Computed values

r2SCAN + one-dimensional multiphonon theory with HSE06 coupling gives interstitial H in BN (F-43m) (net spin 1 μB at charge 0 and 0 μB at charge -1, in a metastable form at charge 0) (remark: from an extrapolated curve; other routes probably dominate; such values missed their lab check badly, and real capture can be far faster) a direct multiphonon capture cross-section at 300 K (hole capture at charge -1) of 2.6e-17 cm².
HISS + one-dimensional multiphonon theory with HSE06 coupling predicts that C on O's site in wurtzite ZnO (P63mc) (net spin 0 μB at charge +4 and 1 μB at charge +3) (remark: the same atoms are lower as another defect; one charge is never the lowest (negative U); an unsure charge correction; from an extrapolated curve; near or past the s-wave limit, so it only shows fast capture; such values missed their lab check badly, and real capture can be far faster) has a direct multiphonon capture cross-section at 300 K (electron capture at charge +4) of 4.4e-12 cm².
DD-r2SCAN + one-dimensional multiphonon theory with HSE06 coupling predicts that Mn_In in bixbyite In2O3 (Ia-3) (6-coordinate In site, mean In–O bond length 2.18 Å, spin-only moments 3 μB (charge +1) and 4 μB (charge 0), charge 0 in a higher-lying local minimum) (remark: other routes probably dominate; depends on where the coupling is taken; such values missed their lab check badly, and real capture can be far faster) has a direct multiphonon capture cross-section at 300 K (electron capture at charge +1) of 4.6e-15 cm².
DD-r2SCAN + one-dimensional multiphonon theory with HSE06 coupling predicts that Ge_Si-Mg_Si in 4H-SiC (P63mc) (Si(h) and Si(k) sites, total magnetization 3 μ_B (q = +1) and 2 μ_B (q = 0)) (remark: the pair isn't bound at some charges; such values missed their lab check badly, and real capture can be far faster) has a direct multiphonon capture cross-section at 300 K (hole capture at charge 0) of 2.4e-15 cm².